Simulation summary

| Compound | System | Functional | Remark | ΔΔE_ads vs. clean surface (positive = weaker binding) [eV] |
|---|---|---|---|---|
| RhCl(CO)2(ads) on B-precovered Rh(211) with an B areal density of 10.3 × 10^14 cm⁻² | 1.07 nm² of surface per periodic cell | RPBE//rev-vdW-DF2 | the same calculation in rev-vdW-DF2 missed its lab check on clean surfaces; it may split as it lands; an adsorbed state may be short-lived | 0.12 |
| CH3CH2I* on Ru(0001) bearing 3.1 pre-adsorbed N,N′-dimethylacetamidinate (Me-amd) ligands per nm² | 1.59 nm² cell, Me-amd: N,N'-dimethylacetamidinate | RPBE//rev-vdW-DF2 | the same calculation in rev-vdW-DF2 missed its lab check on clean surfaces; the clean surface's cell may differ in width | 1.90 |
| NH3/Mo(110) with 1.7 acac nm⁻² preadsorbed | 1.75 nm² cell, acac: acetylacetonate | rev-vdW-DF2 | this method missed its lab check on clean surfaces; the search may have missed a lower arrangement of the layer; the clean surface's cell may differ in width | 0.13 |
| HCHO(ads) on Ir(111) at a preadsorbed hfac coverage of 1.9 nm⁻² | 1.61 nm² cell, hfac: hexafluoroacetylacetonate | rev-vdW-DF2 | this method missed its lab check on clean surfaces; an adsorbed state may be short-lived; the clean surface's cell may differ in width | 0.03 |
| H2 adsorbed on Cl-precovered (8.9 nm⁻²) Si-terminated Mo3Si(110) | 1.35 nm² of surface per periodic cell | rev-vdW-DF2 | this method missed its lab check on clean surfaces; it binds differently on the clean surface | 0.32 |